Computed values

At the harmonic transition-state theory on rev-vdW-DF2 level, the H-transfer step from adsorbed CHCHCHCHCHC to the Rh(111) surface, CHCHCHCHCHC* → CCHCHCHCHC* + H* (remark: this method missed its lab check on barriers) shows a log10 kf(200 °C) in s⁻¹ of 10.3, a log10 kf(300 °C) in s⁻¹ of 10.8, a log10 kf(400 °C) in s⁻¹ of 11.2 and a log₁₀(k_−1/s⁻¹), reverse step, per site with θ = 1 for each reacting adsorbate, T = 300 °C of 8.3.
At the harmonic transition-state theory on rev-vdW-DF2 level, surface decomposition of CH3CH2CH2CH2* to CH3CH2CH2CH* + H* on the Si termination of CoSi2(111) (remark: this method missed its lab check on barriers) shows a log10 kf(200 °C) in s⁻¹ of 7.5, a log10 kf(300 °C) in s⁻¹ of 8.4, a log10 kf(400 °C) in s⁻¹ of 9.0 and a log₁₀(k_−1/s⁻¹), reverse step, per site with θ = 1 for each reacting adsorbate, T = 300 °C of 9.8.
At the harmonic transition-state theory on RPBE//rev-vdW-DF2 level, Ta(CH3)2Cl2(ads) → Ta(CH3)Cl2(ads) + CH3(ads) on Al3Ta(110) with Al termination shows a log10 kf(200 °C) in s⁻¹ of 7.9, a log10 kf(300 °C) in s⁻¹ of 8.9, a log10 kf(400 °C) in s⁻¹ of 9.6 and a log₁₀(k_−1/s⁻¹), reverse step, per site with θ = 1 for each reacting adsorbate, T = 300 °C of 6.7.
According to harmonic transition-state theory on r2SCAN+rVV10//rev-vdW-DF2, the reaction CH3C(N)NCH(CH)CH2* → CH3C(N)N* + CH2CHCH* on Al/Co-terminated CoAl(110) (remark: the same calculation in rev-vdW-DF2 missed its lab check on barriers; the slab's lower magnetic state isn't used) has a log10 kf(200 °C) in s⁻¹ of 6.8, a log10 kf(300 °C) in s⁻¹ of 8.0, a log10 kf(400 °C) in s⁻¹ of 8.8 and a log₁₀(k_−1/s⁻¹), reverse step, per site with θ = 1 for each reacting adsorbate, T = 300 °C of 4.0.
At the harmonic transition-state theory on optB88-vdW//rev-vdW-DF2 level, scission of surface-bound Ti(NH2)Cl2 into surface-bound TiCl2 and NH2 on the N/Ti termination of TiN(100) (remark: the same calculation in rev-vdW-DF2 missed its lab check on barriers) shows a log10 kf(200 °C) in s⁻¹ of -1.3, a log10 kf(300 °C) in s⁻¹ of 1.2, a log10 kf(400 °C) in s⁻¹ of 2.9 and a log₁₀(k_−1/s⁻¹), reverse step, per site with θ = 1 for each reacting adsorbate, T = 300 °C of 10.0.
According to harmonic transition-state theory on rev-vdW-DF2, Al(CH3)2Cl2(ads) → Al(CH3)Cl2(ads) + CH3(ads) on RuAl(100) with Al termination (remark: this method missed its lab check on barriers) has a log10 kf(200 °C) in s⁻¹ of 10.1, a log10 kf(300 °C) in s⁻¹ of 10.7, a log10 kf(400 °C) in s⁻¹ of 11.2 and a log₁₀(k_−1/s⁻¹), reverse step, per site with θ = 1 for each reacting adsorbate, T = 300 °C of 7.4.
At the harmonic transition-state theory on rev-vdW-DF2 level, the H-transfer step from adsorbed BH3 to the Ru(10-15) surface, BH3* → BH2* + H* (remark: this method missed its lab check on barriers) shows a log10 kf(200 °C) in s⁻¹ of 13.0, a log10 kf(300 °C) in s⁻¹ of 13.0, a log10 kf(400 °C) in s⁻¹ of 13.1, a log₁₀(k_−1/s⁻¹), reverse step, per site with θ = 1 for each reacting adsorbate, T = 300 °C of 8.5 and a log10 of the reaction probability per incident gas molecule at 300 °C of 0.0.
According to harmonic transition-state theory on r2SCAN+rVV10//rev-vdW-DF2, the elementary step *SiI2N(C(CH3)(NCH(CH3)2))(CH(CH3)2) → *SiIN(C(CH3)(NCH(CH3)2))(CH(CH3)2) + *I on δ-Ni2Si(100) (Ni-terminated, axes b < a < c) (remark: the same calculation in rev-vdW-DF2 missed its lab check on barriers) has a log10 kf(200 °C) in s⁻¹ of 9.5, a log10 kf(300 °C) in s⁻¹ of 10.0, a log10 kf(400 °C) in s⁻¹ of 10.3 and a log₁₀(k_−1/s⁻¹), reverse step, per site with θ = 1 for each reacting adsorbate, T = 300 °C of -1.9.
According to harmonic transition-state theory on RPBE//rev-vdW-DF2, the F-transfer step from adsorbed MoF3 to the Mo(110) surface, MoF3* → MoF2* + F* has a log10 kf(200 °C) in s⁻¹ of 7.1, a log10 kf(300 °C) in s⁻¹ of 8.1, a log10 kf(400 °C) in s⁻¹ of 8.8 and a log₁₀(k_−1/s⁻¹), reverse step, per site with θ = 1 for each reacting adsorbate, T = 300 °C of 5.9.
At the harmonic transition-state theory on r2SCAN+rVV10//rev-vdW-DF2 level, the reaction Al(Me-amd)(C2H5)* → Al(Me-amd)* + C2H5* on Al-terminated θ-CuAl2(001) (Me-amd: N,N'-dimethylacetamidinate) (remark: the same calculation in rev-vdW-DF2 missed its lab check on barriers) shows a log10 kf(200 °C) in s⁻¹ of 6.5, a log10 kf(300 °C) in s⁻¹ of 7.5, a log10 kf(400 °C) in s⁻¹ of 8.3 and a log₁₀(k_−1/s⁻¹), reverse step, per site with θ = 1 for each reacting adsorbate, T = 300 °C of 10.2.
According to harmonic transition-state theory on rev-vdW-DF2, SiH2F(ads) → SiHF(ads) + H(ads) on Si-terminated IrSi(011) (axes b < a < c) (remark: this method missed its lab check on barriers; no saddle, as the path falls straight to the products) has a log10 kf(200 °C) in s⁻¹ of 8.6, a log10 kf(300 °C) in s⁻¹ of 9.3, a log10 kf(400 °C) in s⁻¹ of 9.7 and a log₁₀(k_−1/s⁻¹), reverse step, per site with θ = 1 for each reacting adsorbate, T = 300 °C of 6.4.
According to harmonic transition-state theory on r2SCAN+rVV10//rev-vdW-DF2, the reaction SiCl2F* → SiCl2* + F* on Si-terminated hexagonal MoSi2(10-11) (remark: the same calculation in rev-vdW-DF2 missed its lab check on barriers) has a log10 kf(200 °C) in s⁻¹ of 12.1, a log10 kf(300 °C) in s⁻¹ of 12.1, a log10 kf(400 °C) in s⁻¹ of 12.2 and a log₁₀(k_−1/s⁻¹), reverse step, per site with θ = 1 for each reacting adsorbate, T = 300 °C of 9.7.
At the harmonic transition-state theory on r2SCAN+rVV10//rev-vdW-DF2 level, the reaction CH* → C* + H* on Si-terminated Mo5Si3(110) (remark: the same calculation in rev-vdW-DF2 missed its lab check on barriers) shows a log10 kf(200 °C) in s⁻¹ of -2.8, a log10 kf(300 °C) in s⁻¹ of 0.0, a log10 kf(400 °C) in s⁻¹ of 1.9 and a log₁₀(k_−1/s⁻¹), reverse step, per site with θ = 1 for each reacting adsorbate, T = 300 °C of 5.1.
According to harmonic transition-state theory on r2SCAN+rVV10//rev-vdW-DF2, the surface step N2H4* + Br* → NH2NH* + HBr* on the (110) face of tungsten (remark: the same calculation in rev-vdW-DF2 missed its lab check on barriers; a lower path, on which other bonds change too, may exist) has a log10 of the forward rate constant in s⁻¹ at 200 °C, per site at unit coverages of -10.2, a log10 of the forward rate constant in s⁻¹ at 300 °C, per site at unit coverages of -6.0, a log10 of the forward rate constant in s⁻¹ at 400 °C, per site at unit coverages of -3.0 and a log₁₀(k_−1/s⁻¹), reverse step, per site with θ = 1 for each reacting adsorbate, T = 300 °C of 3.6.
At the harmonic transition-state theory on rev-vdW-DF2 level, SiCl2OC(CH3)(CHC(CH3)(O))(a) fragmentation to acac(a) + SiCl2(a) on (110)-oriented CsCl-type RuSi with Ru and Si in the terminating layer (acac: acetylacetonate) (remark: this method missed its lab check on barriers) shows a log10 kf(200 °C) in s⁻¹ of 1.2, a log10 kf(300 °C) in s⁻¹ of 3.2, a log10 kf(400 °C) in s⁻¹ of 4.7 and a log₁₀(k_−1/s⁻¹), reverse step, per site with θ = 1 for each reacting adsorbate, T = 300 °C of 8.2.
According to harmonic transition-state theory on RPBE//rev-vdW-DF2, surface decomposition of MoOBr4* to MoOBr3* + Br* on the Si termination of Mo3Si(110) has a log10 kf(200 °C) in s⁻¹ of 11.8, a log10 kf(300 °C) in s⁻¹ of 11.9, a log10 kf(400 °C) in s⁻¹ of 12.0, a log₁₀(k_−1/s⁻¹), reverse step, per site with θ = 1 for each reacting adsorbate, T = 300 °C of 8.0 and a log10 of the reaction probability per incident gas molecule at 300 °C of 0.0.
At the harmonic transition-state theory on rev-vdW-DF2 level, CH3CH(CH3)NCCH* → CH3C(CH3)NCCH* + H* on Co/Si-terminated CoSi(100) (remark: this method missed its lab check on barriers) shows a log10 kf(200 °C) in s⁻¹ of 3.3, a log10 kf(300 °C) in s⁻¹ of 4.9, a log10 kf(400 °C) in s⁻¹ of 6.1 and a log₁₀(k_−1/s⁻¹), reverse step, per site with θ = 1 for each reacting adsorbate, T = 300 °C of 9.4.
At the harmonic transition-state theory on optB88-vdW//rev-vdW-DF2 level, surface decomposition of SiFI* to SiI* + F* on the Si termination of NiSi2(111) (remark: the same calculation in rev-vdW-DF2 missed its lab check on barriers; only an estimate, as no saddle converged) shows a log10 kf(200 °C) in s⁻¹ of 5.6, a log10 kf(300 °C) in s⁻¹ of 6.8, a log10 kf(400 °C) in s⁻¹ of 7.7 and a log₁₀(k_−1/s⁻¹), reverse step, per site with θ = 1 for each reacting adsorbate, T = 300 °C of 3.8.
At the harmonic transition-state theory on RPBE//rev-vdW-DF2 level, the reaction of adsorbed NH2 with adsorbed O to give adsorbed NH and adsorbed OH on Al-terminated γ-TiAl(110) (remark: the saddle has no imaginary mode on a rigid slab; a lower minimum lies just before the saddle) shows a log10 of the forward rate constant in s⁻¹ at 200 °C, per site at unit coverages of 1.4, a log10 of the forward rate constant in s⁻¹ at 300 °C, per site at unit coverages of 3.4 and a log10 of the forward rate constant in s⁻¹ at 400 °C, per site at unit coverages of 4.7.
According to harmonic transition-state theory on RPBE//rev-vdW-DF2, H loss from C2H2* to give CHC* and H* on the Si-terminated (210) facet of TiSi (axis convention b < c < a) has a log10 kf(200 °C) in s⁻¹ of 0.0, a log10 kf(300 °C) in s⁻¹ of 2.3, a log10 kf(400 °C) in s⁻¹ of 4.0, a log₁₀(k_−1/s⁻¹), reverse step, per site with θ = 1 for each reacting adsorbate, T = 300 °C of 7.4 and a log10 of the reaction probability per incident gas molecule at 300 °C of -0.1.
According to harmonic transition-state theory on rev-vdW-DF2, N2H4* → NH2NH* + H* on Ir(111) precovered with 7.8 F/nm² (1.03 nm² cell) (remark: this method missed its lab check on clean surfaces' barriers; the barrier may be too high, as the path starts above the reactants' lowest state) has a log10 kf(200 °C) in s⁻¹ of -2.5, a log10 kf(300 °C) in s⁻¹ of 0.3, a log10 kf(400 °C) in s⁻¹ of 2.2 and a log₁₀(k_−1/s⁻¹), reverse step, per site with θ = 1 for each reacting adsorbate, T = 300 °C of 3.6.
At the harmonic transition-state theory on rev-vdW-DF2 level, the reaction SiH2SiH2* → 2 SiH2* on Si-terminated C54-TiSi2(111) (remark: this method missed its lab check on barriers; the saddle has no imaginary mode on a rigid slab) shows a log10 kf(200 °C) in s⁻¹ of 8.9, a log10 kf(300 °C) in s⁻¹ of 9.5, a log10 kf(400 °C) in s⁻¹ of 9.9 and a log₁₀(k_−1/s⁻¹), reverse step, per site with θ = 1 for each reacting adsorbate, T = 300 °C of 8.1.
According to harmonic transition-state theory on optB88-vdW//rev-vdW-DF2, Ta(NH3)I2* dissociation to Ta(NH2)I2* + H* over ε-TaN(10-11) with N termination (remark: the same calculation in rev-vdW-DF2 missed its lab check on barriers; the barrier may be too low, as DFT didn't follow the whole path; the barrier may be far too high, as the path may not begin at the reactant's lowest pose) has a log10 kf(200 °C) in s⁻¹ of 1.1, a log10 kf(300 °C) in s⁻¹ of 3.0, a log10 kf(400 °C) in s⁻¹ of 4.3 and a log₁₀(k_−1/s⁻¹), reverse step, per site with θ = 1 for each reacting adsorbate, T = 300 °C of -6.9.
At the harmonic transition-state theory on optB88-vdW//rev-vdW-DF2 level, SiF2I* -> SiF2* + I* on RhSi(011) with the MnP structure, Si-terminated, in the b < a < c setting (remark: the same calculation in rev-vdW-DF2 missed its lab check on barriers; the saddle has no imaginary mode on a rigid slab) shows a log10 kf(200 °C) in s⁻¹ of 12.1, a log10 kf(300 °C) in s⁻¹ of 12.1, a log10 kf(400 °C) in s⁻¹ of 12.2 and a log₁₀(k_−1/s⁻¹), reverse step, per site with θ = 1 for each reacting adsorbate, T = 300 °C of 8.5.
At the harmonic transition-state theory on RPBE//rev-vdW-DF2 level, the reaction Sc(Me-amd)Cp2* + H* → Sc(Me-amd)(Cp)* + CpH* on Al/Sc-terminated Al3Sc(111) (Me-amd: N,N'-dimethylacetamidinate) (remark: the path may rise further; only an estimate, as no saddle converged) shows a log10 of the forward rate constant in s⁻¹ at 200 °C, per site at unit coverages of -1.3, a log10 of the forward rate constant in s⁻¹ at 300 °C, per site at unit coverages of 1.4, a log10 of the forward rate constant in s⁻¹ at 400 °C, per site at unit coverages of 3.2 and a log₁₀(k_−1/s⁻¹), reverse step, per site with θ = 1 for each reacting adsorbate, T = 300 °C of 5.8.
At the harmonic transition-state theory on RPBE//rev-vdW-DF2 level, the reaction AlClI3* → AlClI2* + I* on Al-terminated Al3Ti(110) (remark: a bond is so stretched that an adsorbate may be little more than its pieces; further bonds break past the saddle) shows a log10 kf(200 °C) in s⁻¹ of 12.2, a log10 kf(300 °C) in s⁻¹ of 12.2 and a log10 kf(400 °C) in s⁻¹ of 12.2.
According to harmonic transition-state theory on optB88-vdW//rev-vdW-DF2, the reaction Al(acac)(CH3)* → Al(acac)* + CH3* on Cu(111) (acac: acetylacetonate) (remark: the same calculation in rev-vdW-DF2 missed its lab check on barriers) has a log10 kf(200 °C) in s⁻¹ of -0.7, a log10 kf(300 °C) in s⁻¹ of 1.6, a log10 kf(400 °C) in s⁻¹ of 3.1 and a log₁₀(k_−1/s⁻¹), reverse step, per site with θ = 1 for each reacting adsorbate, T = 300 °C of 10.1.